First-principles data

When Al$_9$CrO$_{18}$B$_2$ in #1 is calculated with r2SCAN+U, the m$_e$* at 4° from a is 9.9 m_0 and the electron effective mass at 5° from the b axis is 22 m_0.

We ran r2SCAN meta-GGA on Ag$_5$Ca$_2$F$_{12}$ in #2 and found that its m$_e$* at 4° from a is 4.5 m_0 and its effective electron mass at 10° to the [111] direction is 43 m_0.